{"formula": "Ba3Ag2Au4", "sg": "No. 12", "xc": "DFT-r2SCAN", "energy width ΔE of the hyperbolic window [eV]": 0.00, "avg. Im ε_inter for λ from 800 to 2500 nm": 16}
{"formula": "CsNaSeF6", "sg": "No. 149", "xc": "DFT-HSE06", "theoretical smallest direct band-gap energy Eg,dir [eV]": 5.86, "theoretical Eg (with SOC) [eV]": 5.70}
{"formula": "Yb2BeSi3", "sg": "No. 69", "xc": "DFT-r2SCAN", "unscreened Drude ħω_p [eV]": 3.42, "lowest principal unscreened plasma frequency [eV]": 2.98, "lowest plasmon energy ħω_pl [eV]": 15.45, "total solar absorptance of an opaque surface [%]": 51, "VLT (10 nm film) [%]": 31, "energy width ΔE of the hyperbolic window [eV]": 0.00}
{"formula": "FeIr", "sg": "No. 141", "xc": "DFT-r2SCAN", "mean Bader basin volume V_Bader of Fe [Å3]": 9.7, "mean Bader basin volume V_Bader of Ir [Å3]": 16.8}